Calculations on Pd6CrMg (100) in P4/mmm, #123 (terminated by 4 Pd over MgCrPd2) with r²SCAN yield a vacuum work function of 4.89 eV.
With r²SCAN, we obtain for the (101) surface of BaIr2GaP in I4mm (ending in P over Ir) a vacuum work function of 4.49 eV.
With r²SCAN, we obtain for Al2Ga3Ca3 (100) in Cmcm, #63 (terminated by Al2Ga3Ca3 over Al2Ga3Ca3) a vacuum work function of 3.45 eV.
Calculations on Cr2BaAs2 (101) in I4/mmm, #139 (terminated by As over Cr) with r²SCAN yield a vacuum work function of 4.34 eV.